{"compound": "zinc-blende GaAs", "space_group": "F-43m, #216", "system": "vacancy-As pair (VGa–AsGa), charge 0, spin 1/2, about C1 symmetry, nucleus: As with 3 Ga at 2.41 to 2.45 Å, 3.67 Å from the atom with the most spin", "method": "r2SCAN on HSE06 geometries", "remark": "probably depends on the cell's size; the isotropic part lacks core polarization; in a test radical the isotropic part was over 25% off the all-electron value", "isotropic hyperfine coupling to arsenic-75 [MHz]": 118, "⁷⁵As dipolar hyperfine coupling A_dip (A∥ = A_iso + 2A_dip) [MHz]": 18.3}